Calculated properties

## HZO (HfZrO$_4$) in Pc, Y$_{Hf}$–Ta$_{Hf}$ center, polar orthorhombic phase, Hf and Zr in alternate (001) planes, charge +1, spin 1/2, about C1 symmetry, nucleus: Hf with 7 O at 2.03 to 2.22 Å, 2.21 Å from the atom with the most spin
DD-PBE0 on HSE06 geometries results
remark: a lower, rearranged state exists; the isotropic part lacks core polarization
¹⁷⁷Hf Fermi contact hyperfine interaction: -21.3 MHz
¹⁷⁷Hf anisotropic hyperfine parameter b (A∥ = a + 2b): -0.68 MHz

## alpha-quartz germanium dioxide, S$_{O}$ center, net magnetization 0 μB (q = +2), 1 μB (q = +1), metastable geometry for q = +1
HSE06 results
remark: it has rearranged away from the named sites; the same atoms are lower as another defect
generalized coordinate change ΔQ, charge states +2/+1: 7.82 amu^½ Å
maximum ionic displacement between the +2 and +1 charge states: 0.46 Å

## baddeleyite-type hafnium oxide, Va$_{O}$–Ca$_{Hf}$ center, O site type: 3 × Hf at mean 2.08 Å, spin polarization 1 μB at q = +1 and 0 μB at q = 0
r2SCAN results
remark: one charge is never the lowest (negative U); one charge would lose its carrier to a band; such values missed their lab check
effective phonon energy at charge +1, +1/0 configuration coordinate: 18 meV
lattice relaxation energy in charge state 0, starting from the relaxed structure of charge state +1: 0.94 eV
Huang–Rhys factor in charge state 0, starting from the geometry of charge state +1: 25
effective phonon energy at charge 0, +1/0 configuration coordinate: 30 meV
photoluminescence linewidth at 0 K for recombination of a conduction-band electron with the defect in charge state +1: 0.55 eV

## Mn_4 on α-cristobalite SiO$_2$(101) with 4.9 F/nm², lowest-energy flat-lying configuration
r2SCAN+rVV10 results
remark: the flat form isn't level
shortest Mn-Mn bond length in the cluster: 2.56 Å
distance to the nearest surface F atom: 2.03 Å
Q$_{Bader}$ of the cluster: 1.37 e
sum of the Hirshfeld spin moments of the cluster atoms: 0.0 μ_B
binding energy of the cluster to the surface, relative to the free cluster in the same frozen geometry (positive if bound): 1.44 eV

## molybdenum monoboride (MoB) in I4$_1$/amd, monocrystalline with (100) top facet, current flow along [010], zero surface specularity
r2SCAN + a Boltzmann size-effect model results
remark: not checked against measurements; its bulk resistivity comes from a calculation that missed its lab check
295 K resistivity of a 5 nm-thick film: 22.1 μΩ·cm
295 K resistivity of a 10 nm-thick film: 17.2 μΩ·cm
295 K resistivity of a 20 nm-thick film: 14.5 μΩ·cm

## decomposition of adsorbed Pt(CH$_2$CHCH$_2$)(CH$_2$CHCH) to adsorbed Pt(CH$_2$CHCH$_2$) and adsorbed CH$_2$CHCH on the Pt(111) surface
optB88-vdW//rev-vdW-DF2 results
remark: this method puts whole depositions too far uphill
reaction energy at infinite separation of the adsorbed species: -0.09 eV

## C vacancy near the SiO$_2$/4H-SiC(11$\bar{2}$0) interface, 5.3 Å inside the 4H-SiC as measured from interface 1, site with 4 bonds to Si
HSE06 results
remark: one site in one model
M$_{tot}$ (spin) for charge state -2: 0.00 μ_B
shortest Si-Si distance across the vacancy in charge state -2: 2.44 Å

## unsupported (001) nanosheet comprising 6 cationic layers of orthorhombic Pca21-ZrO$_2$, polarization along the c axis, 1×2 cell, 2 added OH⁻ ions on the positive face and 2 added H⁺ ions on the negative face, 1 La_Zr with 1 F_O in the 53 Å² cell, dopants in the outer cation layer of the positive polar surface
r2SCAN on r2SCAN+rVV10 geometries results
remark: not checked against measurements
solution energy of lanthanum for host + hexagonal La$_2$O$_3$ + HF → La-doped host + monoclinic ZrO$_2$ + H$_2$O: -2.262 eV per La

## hydroxylated anatase TiO$_2$(001) surface (4.7 terminal OH/nm²), Cl atom (bonded to 2 F, and to O of the surface) of intact adsorbed ClF3, adsorbed at a surface density of 0.78 × 10¹⁴ per cm²
r2SCAN+rVV10 results
remark: the real surface's full reconstruction is left out; partly dissociated, with a bond stretched by over 18%
distance from Cl to its nearest bonded F neighbour: 1.74 Å
maximum Cl–F bond length: 1.79 Å
bond length between adsorbate Cl and surface O: 1.77 Å
z coordinate relative to the highest non-hydrogen atom of the slab without adsorbate: 0.6 Å

## loss of one H atom from adsorbed H$_2$O to the Mo(110) surface, leaving OH* and H*, at a chlorine precoverage of 5.3 atoms per nm², slab cell with a surface area of 1.12 nm²
r2SCAN+rVV10//rev-vdW-DF2 results
remark: the same calculation in rev-vdW-DF2 missed its lab check on clean surfaces' barriers; any barrier to entering the layer is left out
transition-state energy referenced to the vapor-phase reactant: 0.07 eV

## amorphous SiO2 with one OH group to six Si (modelled as Si36O75H6), reaction Si-OH + CH3OH → Si-OCH3 + H2O of one molecule with one Si-OH bond, at one 1.61 Å bond picked as typical, with the attacked Si bonded to 4 O, and the leaving O to 1 H and 1 Si at an angle of 122° to the bond
r2SCAN on r2SCAN+rVV10 geometries results
remark: barely checked against measurements; the glass is a bond-switching model; probably about 0.2 eV too low, to judge by coupled cluster on molecules; the highest of 2 saddles
reaction barrier measured from the free molecule and the empty glass: 1.42 eV
activation barrier ΔE‡ referenced to the molecule's most stable precursor state at the bond: 1.21 eV

## amorphous mixed oxide of indium, gallium and zinc in the atomic proportions 1:3:2, Zn atom (bonded to 4 O; 3.67 Å from the defect) at interstitial H (charge +1; as a hydroxyl; nearest metals Zn at 2.5 Å, Zn at 2.5 Å, In at 2.6 Å, In at 2.7 Å and In at 2.8 Å)
r2SCAN results
remark: such values missed their lab check; a learned potential made the glass
⁶⁷Zn C_Q: 23.3 MHz
quadrupolar asymmetry: 0.45

## bilayer of a-Al$_2$O$_3$ on top of a-SiO$_2$, Al atom (bonded to 1 H at 1.61 Å and 3 O at 1.72 to 1.83 Å; bonded to the added H; 2.4 Å into the amorphous Al2O3 from the interface) at an O vacancy with added 2 H (charge 0; 0.8 Å into the amorphous Al2O3 from the interface) in a stack
r2SCAN ΔSCF on HSE06 geometries results
remark: atoms' shifts narrowly missed their lab check; one small model of the interface; the frozen core made Al's shifts 12% off in test molecules
change in the same atom's Al 2p binding energy on introducing the defect: 0.51 eV

## trimolybdenum silicide (Mo$_3$Si) in Pm$\bar{3}$n, solute Ge atoms, chemical-potential range limited by precipitation of the pure elements or by vacancies forming spontaneously, without other compounds as competing phases
RPBE on r2SCAN geometries results
remark: not checked against measurements; this route is in doubt
Q$_{int}$ (equilibrium, Mo-rich, from the most stable site): 7.73 eV
Q$_{int}$ (equilibrium, Si-rich, from the most stable site): 6.50 eV

## amorphous Ga-Zn-O with Ga:Zn = 2:1, O atom (bonded to 2 Ga and 1 Zn; to 3 Ga and 1 Zn without the defect; 2.64 Å from the defect) at an O vacancy (charge +2; the missing O was bonded to 2 Ga and 2 Zn; nearest metals Ga at 2.2 Å, Zn at 2.4 Å, Ga at 2.4 Å, Zn at 2.7 Å and Zn at 2.8 Å)
LAK on r2SCAN geometries results
remark: such values missed their lab check; a learned potential made the glass
electric quadrupole coupling constant C_Q of the O-17 nucleus: 5.12 MHz

## amorphous InGaZnO$_4$ bearing 6.9 OH groups per square nanometer, O atom (in a molecule with no bond to the surface; bonded to H and O; donating an H bond to O; one of 2 alike) of intact adsorbed H2O2, adsorbed at a surface density of 0.86 × 10¹⁴ per cm²
HSE06 ΔSCF on r2SCAN+rVV10 geometries results
remark: its lab check passed, but had no case like this; one small patch, and a learned potential made the glass; the surface is metastable, as it has a lower form; less sure, as electrons probably drifted into a level that the hole pulls down
O 1s binding energy (referenced to the vacuum level of the adsorbate-free surface, calibrated to one measured line): 538.08 eV
O 1s core-level shift with respect to the substrate line: 3.54 eV